DFT results

At the DFT-HSE06 level, ordered MgP0.5Sb1.5 [#36] shows a calculated smallest direct gap of 0.891 eV. According to PET-OMat-S (machine-learned potential), NbRu5Al4 [P4/mmm] has a bulk modulus of 200 GPa. According to DFT-r2SCAN, Sn2Pb3SSe4 [#160] has a formation energy of -0.56 eV per atom. According to DFT-r2SCAN, GeAs2S2Te2 [#25] (on the lattice of GeSb2S2Te2) has a density of states within about 0.4 eV of the Fermi level of 0.278 states/eV per atom. According to BEEF-vdW, TlCoF6 [R-3] has a magnetic moment of 0.50 μB per atom. At the DFT-PBEsol level, Al2B6P2Sb5As [#8] shows a density of states within about 0.4 eV of the Fermi level of 0.153 states/eV per atom. At the DD-RSH-CAM level, C5H5BO4 [#14] (+2.4% biaxial strain in the (001) plane) shows a calculated band gap of 5.47 eV. At the DFT-PBEsol level, Al3Ga4SbAs6 [#160] (+1.5% shear strain between [11-20] and [0001]) shows an energy relative to the unstrained cell of 0.559 meV/atom and a shear stress of 0.509 GPa.